DFT results

[HSE] Sc6P2As3Sb in P-1, Te dopant on an As site (site 1 of 2), 1 in 9: near-Fermi-level density of states (DOS, window half-width ≈ 0.4 eV) = 0.115 states/eV per atom
[HSE] TiRhAs in Pnma, Zr dopant on a Ti site, 12.5% Zr (remark: doubtful: the k-mesh, or the interpolation on it, may be too coarse): near-Fermi-level density of states (DOS, window half-width ≈ 0.4 eV) = 0.212 states/eV per atom
[GGA-PBEsol] CaIrInGa2Al in Pmma: near-Fermi-level density of states (DOS, window half-width ≈ 0.4 eV) = 0.267 states/eV per atom
[HSE] Fr2KCdF6 in I4/m, O dopant on a F site (site 1 of 2), 1 in 18 (remark: doubtful: the average over energy may be far from the value at the Fermi level itself, and can even change the other way): near-Fermi-level density of states (DOS, window half-width ≈ 0.4 eV) = 0.559 states/eV per atom
[HSE] Ge4C in R-3m, Sb dopant on a Ge site (site 3 of 4), 1 in 24: near-Fermi-level density of states (DOS, window half-width ≈ 0.4 eV) = 0.135 states/eV per atom
[DFT-LDA] Ti2N2S in P6_3/mmc: near-Fermi-level density of states (DOS, window half-width ≈ 0.4 eV) = 0.063 states/eV per atom
[r²SCAN] BaCo2P4 in I4/mmm, Fe dopant on a Co site, 1 in 8: near-Fermi-level density of states (DOS, window half-width ≈ 0.4 eV) = 0.578 states/eV per atom
[r²SCAN] Ti3InO in Cmcm: near-Fermi-level density of states (DOS, window half-width ≈ 0.4 eV) = 0.600 states/eV per atom
[WC] CaPdCuZn in R3m: near-Fermi-level density of states (DOS, window half-width ≈ 0.4 eV) = 0.410 states/eV per atom
[r²SCAN] ZrNi2Ge3 in I4/mmm: near-Fermi-level density of states (DOS, window half-width ≈ 0.4 eV) = 0.386 states/eV per atom
[SOGGA] Hf4ZrRh in P4/mmm, Y dopant on a Hf site (12-fold site), 6.25% Y: near-Fermi-level density of states (DOS, window half-width ≈ 0.4 eV) = 1.100 states/eV per atom
[AM05] TiV2Mo in F-43m, Ag dopant on a Mo site, 25% Ag: near-Fermi-level density of states (DOS, window half-width ≈ 0.4 eV) = 1.323 states/eV per atom